Simulation summary

* step from cyclo[C(CCH3)CHCH(O)CHCH]* and O* (initial state) to cyclo[C(CCH2)CHCH(O)CHCH]* and OH* (final state) on the Ru(10-11) facet: rev-vdW-DF2 (remark: not checked against measurements) reaction energy relative to isolated adsorbed species, without coadsorbate interactions 0.25 eV
* Mo(321): N2H4* → 2 NH2*: r2SCAN+rVV10//rev-vdW-DF2 (remark: not checked against measurements) reaction energy relative to isolated adsorbed species, without coadsorbate interactions -3.73 eV
* amorphous SiO2 with 4.1 Si-CH3 groups/nm², reaction RuO4 → RuO4 (which only trades O with the surface, and is left with no bond to it), surface cell area 1.45 nm²: optB88-vdW//r2SCAN+rVV10 (remark: not checked against measurements; a product has no bond to the surface, and might desorb; may include the release of crowding strain; one patch of a glass that a learned potential made; other bonds change too; the slab may have a lower form) ΔE_rxn (separated reactants → adsorbed products) -0.36 eV
* reaction W(N(CH3)2)* + O* → W(CH3NCH2)* + OH* on W(110): r2SCAN+rVV10//rev-vdW-DF2 (remark: this method puts whole depositions too far uphill) reaction energy relative to isolated adsorbed species, without coadsorbate interactions 0.44 eV